{"formula": "bare Mo(110) surface", "case": "surface Mo atom (bonded to 10 Mo, and to O and Ru of the adsorbate; level with the adsorbate-free surface's top heavy atom; one of 3 alike) beside reacted RuO4 (split into ORu (on Mo) and 3 × O (on Mo)), surface coverage 0.89 nm⁻²", "xc": "r2SCAN on r2SCAN+rVV10 geometries", "remark": "other products may be lower", "net Bader charge of the molybdenum atom in the ground state [e]": 0.35, "Bader charge of Mo with the core hole (hole charge included) [e]": -0.12, "range (max − min) of Mo 3d5/2 shifts over like atoms in the initial-state approximation [eV]": 0.21}